Computed values

Calculations on Cd₅OTe₄ (I4̄m2, tetragonal) with MACE-MPA-0 (machine-learned potential) yield a bulk modulus K of 40 GPa.
Calculations on VPt3 (P63/mmc) with hybrid DFT (HSE06) (remark: doubtful: the run may have ended in a false, metastable or unconverged electronic or spin state) yield a bulk modulus K of 213 GPa.